crystal  space group  case  functional  remark  result
P21/c Hf0.5Zr0.5O2 with 6.25% of the cations replaced by Ca, charge-balanced by O vacancies at 3.12% site concentration  -  Hf15Zr15Ca2O62 SQS supercell, one configuration, matched to the polar phase's (111) plane at 0% biaxial strain, own lowest-energy orientation  r2SCAN+rVV10  not checked against measurements; the monoclinic phase is strongly distorted  energy relative to the polar Pca21 film 55.1 meV per formula unit
clean wurtzite ZnO(10-10)  -  surface Zn atom (bonded to 3 O, and to N of the adsorbate; 0.3 Å above the adsorbate-free surface's top heavy atom) beside the adsorbed product of the step SiH3* → SiH2* + H* (earlier: SiH3(NiPr2) dissociates at its bond to NiPr2), surface coverage 0.75 nm⁻²  HSE06 ΔSCF on r2SCAN+rVV10 geometries  its lab check passed, but had no case like this; the product may have lower forms  core-level Zn 2p3/2 binding-energy shift (relative to the substrate's own line) 0.84 eV
the reaction RuO(cymene)* → RuO* + cymene* on Ru(10-15)  -  cymene: p-cymene  RPBE//rev-vdW-DF2  a bond is so stretched that an adsorbate may be little more than its pieces  activation barrier from the adsorbed reactant 0.01 eV
a bilayer of ZrSSe (Se-Zr-S from the bottom) on SnS2 sliding from AbC AcB to AbC BaC stacking  -  sites lettered from the bottom, anions in capitals, strained to a common lattice  HSE06-D3(BJ) on r2SCAN+rVV10 geometries  not checked against measurements  change in the electrostatic potential step (vacuum above minus below) -93.3 mV; switchable 2D polarization (half the magnitude of the change in the vertical dipole per area) 0.413 pC/m
HfO2(-111) (monoclinic, clean surface)  -  Cl atom (bonded to Mo; 4.0 Å above the adsorbate-free surface's top heavy atom) of intact adsorbed MoOCl4, surface coverage 0.76 nm⁻²  HSE06 ΔSCF on r2SCAN+rVV10 geometries  not checked against measurements; less sure, as electrons probably drifted into a level that the hole pulls down  core-level Cl 2p3/2 binding-energy shift (relative to Cl bonded to Mo in gaseous MoOCl4) -1.92 eV
sapphire (Al2O3)  -  (Ca_Al + F_O) complex, charge -1, spin 1/2, about C1 symmetry, nucleus: F with 1 Al at 1.72 Å and 1 Ca at 2.09 Å, part of the defect, 2.66 Å from the atom with the most spin  r2SCAN on HSE06 geometries  this charge is never the stable one  net spin on the atom (in its Voronoi cell) 0.134 electrons
MFM capacitor at V = 0 (film: Pca21 Hf0.5Zr0.5O2 (001), both electrodes: Mo (110))  -  8 cation planes thick, ordered alloy, bcc Mo strained to fit the film, single domain, polarization counted from cubic fluorite, with Ge in place of all the outermost cations at its top interface, polarized toward the top interface  HSE06 band edges on the r2SCAN+rVV10 line-up  this method missed its lab check; an interface reacted  electron barrier (interface that the polarization points away from) 1.95 eV; electron barrier (interface that the polarization points toward) 1.46 eV; hole barrier (interface that the polarization points away from) 3.79 eV; hole barrier (interface that the polarization points toward) 4.27 eV
amorphous In-Ga-Zn-O (In:Ga:Zn = 2:3:1)  -  O atom (bonded to 4 In; 2.39 Å from the defect) at interstitial H (charge -1; as H on metal; nearest metals In at 1.9 Å, In at 2.0 Å, Ga at 2.7 Å, In at 3.1 Å and Zn at 3.2 Å)  r2SCAN  such values missed their lab check; a learned potential made the glass; usually not the lowest form at this charge; includes a lasting rearrangement of the glass  quadrupole coupling C_Q of ¹⁷O -1.96 MHz; field-gradient asymmetry η 0.39
decomposition of *Ir(CH2CCH2)(CO)3 to *Ir(CO)3 and *CH2CCH2 on CH3C-modified Ir(111) (CH3C coverage 6.2 nm⁻²)  -  A = 1.61 nm²  rev-vdW-DF2  this method missed its lab check on clean surfaces' barriers; the clean surface's cell may differ in width  energy of the transition state less that on the clean surface, both relative to the gas 1.47 eV
gas-phase protolysis Ti(CH3)2Cp2 + HCOOH → Ti(HCOO)(CH3)2Cp + CpH  -  -  ωB97X-D3(BJ)  -  Ti-C distance (reacting bond in the first reactant) 2.36 Å; Ti-C Mayer bond order (reacting bond in the first reactant) 1.91; Hirshfeld charge on the Ti in the first reactant 0.34 e; H-O distance (reacting bond in the second reactant) 0.97 Å; H-O Mayer bond order (reacting bond in the second reactant) 0.95
zinc-blende ZnSe  -  Au_Zn center, total spin moment of 2 μB in the +1 charge state and 1 μB in the 0 charge state  HSE06  such values missed their lab check  effective phonon energy (charge +1, along the +1/0 configuration coordinate) 7 meV; relaxation energy (charge 0, from the geometry of charge +1) 0.18 eV; Huang Rhys factor (charge 0, from the geometry of charge +1) 19; effective phonon energy (charge 0, along the +1/0 configuration coordinate) 7 meV; emission width at 0 K (electron capture at charge +1) 0.12 eV
β-Si3N4  P63/m  Al on Si's site next to Mg on Si's site, charge 0, spin 1/2, about C1 symmetry, nucleus: N with 2 Si at 1.73 Å and 1 Mg at 2.05 Å, with the most spin  r2SCAN on HSE06 geometries  in a test radical the isotropic part was over 25% off the all-electron value  isotropic ¹⁴N hyperfine coupling a 29.6 MHz; axial ¹⁴N hyperfine coupling b (A∥ = a + 2b) 25.2 MHz
Be  P63/mmc  under (0001)[2-1-10] shear, all other stress components relaxed  r2SCAN  this method missed its lab check  ideal shear strength (first peak of the true stress) 20.1 GPa; ratio of the ideal strength to the shear modulus 0.114
gas-phase dissociative ionization e⁻ + MnCp(CO)2(PF3) → Mn(CO)2(PF3) + Cp⁺ + 2 e⁻  -  -  ωB97M-V//ωB97X-D3(BJ)  not checked against measurements; the double hybrid and the other functionals disagree  thermochemical threshold energy at 0 K 13.09 eV
ZrF3 adsorbed on Al-terminated D023-ZrAl3(110)  -  -  rev-vdW-DF2  this method missed its lab check on binding energies  harmonic free energy of adsorption at 10 Pa (200 °C) -1.31 eV; harmonic free energy of adsorption at 10 Pa (300 °C) -1.03 eV; harmonic free energy of adsorption at 10 Pa (400 °C) -0.76 eV
(110) MgF2 surface  -  ligand transfer F* + SiCl2(CH3)2 → Cl* + SiFCl(CH3)2, which hands Cl to a top Mg atom (originally bonded to 5 F), cell area 1.58 nm²  rev-vdW-DF2//r2SCAN+rVV10  not checked against measurements  energy of the most strongly bound state found (relative to the separated reactants) -1.21 eV
gas-phase ligand exchange NiCl2 + Si(CH3)3(N(CH3)2) → Ni(N(CH3)2)Cl + SiCl(CH3)3  -  -  r2SCAN-D4//ωB97X-D3(BJ)  not checked against measurements  activation enthalpy at 298 K (from separated reactants, triplet path) 13.5 kJ/mol
clean (0001) surface of cobalt  -  surface Co atom (bonded to 9 Co, and to Cl of the adsorbate; 0.1 Å above the adsorbate-free surface's top heavy atom; one of 4 alike) beside reacted WOCl4 (split into Cl3OW (on Co) and Cl (on Co)), surface coverage 1.19 nm⁻²  r2SCAN+rVV10  other products may be lower  shortest bond length Co-Co 2.41 Å; longest bond length Co-Co 2.54 Å; bond length Co-Cl (to the adsorbate) 2.31 Å
gaseous Ru(allyl)  -  name: (allyl)ruthenium  binary-encounter-Bethe (BEB) theory on G0W0 levels//ωB97X-D3(BJ)  not checked against measurements  total electron-impact ionization cross section at 8 eV 0.480 Å²; total electron-impact ionization cross section at 10 eV 1.87 Å²; total electron-impact ionization cross section at 12 eV 3.48 Å²; total electron-impact ionization cross section at 15 eV 5.89 Å²; total electron-impact ionization cross section at 20 eV 9.52 Å²; total electron-impact ionization cross section at 30 eV 14.1 Å²
4H-SiC  -  (C_Si + O_C) complex, 4H polytype, charge +1, spin 1/2, on the hexagonal site of C and the quasi-cubic site of Si, about Cs symmetry, nucleus: Si with 4 C at 1.88 to 1.91 Å, 2.68 Å from the atom with the most spin  HSE06  -  net spin on the atom (in its Voronoi cell) 0.036 electrons; net s spin on the atom (in its PAW sphere) 0.006 electrons; net p spin on the atom (in its PAW sphere) 0.009 electrons; net d spin on the atom (in its PAW sphere) 0.007 electrons
amorphous indium-gallium oxide (1:1 In:Ga)  -  In atom (bonded to 6 O at 2.04 to 2.59 Å), defect-free, melt-quenched sample 5  r2SCAN  such values missed their lab check, which had only other elements; a learned potential made the glass; the sign means little, as η is near 1  quadrupole coupling C_Q of ¹¹⁵In -306 MHz; field-gradient asymmetry η 0.94
hydrogen-passivated Ge(100)-2×1 surface with a single H on every dimer atom  -  O atom (in OH; bonded to H, and to Ge of the surface) of reacted atomic O (turned into OH (with H from the slab, on Ge)), surface coverage 0.78 nm⁻²  PBEsol ΔSCF on r2SCAN+rVV10 geometries  not checked against measurements; other products may be lower  core-level O 1s binding-energy shift (relative to O bonded to 2 H in gaseous H2O) -3.94 eV
yttrium aluminum nitride YAl3N4  Cm  vanadium-for-yttrium substitution, atomically ordered alloy  DD-RSH-CAM  -  distance from the V atom to its nearest neighbour, N (charge +2) 1.77 Å; displacement of the V atom from the lattice site (charge +2) 0.04 Å; distance from the V atom to its nearest neighbour, N (charge +1) 1.83 Å; displacement of the V atom from the lattice site (charge +1) 0.02 Å; distance from the V atom to its nearest neighbour, N (charge 0) 1.93 Å; displacement of the V atom from the lattice site (charge 0) 0.02 Å
diamond cubic Si  Fd-3m  interstitial Ti, charge 0, spin 1, about C3v symmetry, nucleus: Ti with 10 Si at 2.43 to 2.78 Å, part of the defect and with the most spin  DD-PBE0 on HSE06 geometries  transition-metal guests' couplings missed their lab check; the ground state is unsure; the orbital term is left out, and may be large  axial ⁴⁷Ti hyperfine coupling b (A∥ = a + 2b) 2.03 MHz
aluminum nitride AlN  P63mc  Li interstitial at the (a+c)-type threading dislocation of mixed character, 1/3⟨11-23⟩ dislocation on (1-100), line parallel to [0001], energetically preferred core among those found, defect–defect distance along the line 10.0 Å  r2SCAN  this method missed its lab check in Si; the core shifts or is rebuilt, so it depends on the defects' spacing; may not be converged with the cell's size  binding energy to the dislocation (positive if they attract, Fermi level 0.9 eV above the valence band) 1.29 eV; binding energy to the dislocation (positive if they attract, Fermi level 3.58 eV above the valence band) 4.17 eV
c-In2O3  -  (Mg_In + Mo_In) complex, charge +2, on the In site with 6 O at 2.18 Å and the In site with 6 O at 2.13 to 2.23 Å, atom: O with 1 Mo at 1.82 Å and 2 In at 2.33 to 2.43 Å, 1.8 Å from the defect  HSE06 ΔSCF on r2SCAN geometries  such values missed their lab check  core-level O 1s binding-energy shift (relative to the perfect crystal) 1.64 eV
α-GeSe  -  As_Se center  HSE06  a charge may not be stable; not checked against measurements  highest stable charge 1 e
hexagonal GaN  -  K_Ga center, charge 0, spin 1, about Cs symmetry, nucleus: Ga with 4 N at 1.92 to 1.96 Å, 1.96 Å from the atom with the most spin, mean of 2 alike  HSE06  the isotropic part lacks core polarization  isotropic ⁶⁹Ga hyperfine coupling a -39.5 MHz; axial ⁶⁹Ga hyperfine coupling b (A∥ = a + 2b) -1.32 MHz
monoclinic (P21/c) ZrO2 with Al on 6.25% of cation sites and Cl on 3.12% of anion sites  -  unstressed, disorder represented by a single Zr30Al2O62Cl2 quasirandom cell  r2SCAN+rVV10  -  density 5.641 g/cm³; effective polar phonon frequency 343 cm-1
nickel silicide NiSi2  Fm-3m  CaF2-type, under pure shear stress on (001) along [110]  r2SCAN  -  true shear stress (at 21% shear strain) 14.6 GPa; true shear stress (at 24.5% shear strain) 16.5 GPa; true shear stress (at 28% shear strain) 18.2 GPa
SiH3(NiPr2) on hydroxylated β-Ga2O3(010) with 5.8 nm⁻² terminal and 5.8 nm⁻² bridging OH  -  not dissociated, surface concentration 0.73E14 cm-2  HSE06-D3//r2SCAN+rVV10  not checked against measurements  adsorption energy (negative if bound) -0.90 eV
Co(CO)3(NO)(ads) → Co(CO)2(NO)(ads) + CO(ads) on the Si-terminated (111) surface of CoSi2 at a CO precoverage of 3.6 nm⁻²  -  A = 1.12 nm²  harmonic transition-state theory on RPBE//rev-vdW-DF2  any barrier to entering the layer is left out; may be too fast, as any rise to the separated fragments isn't counted  log10 of the reaction probability per collision from the gas (300 °C, if the layer doesn't block it) -18.3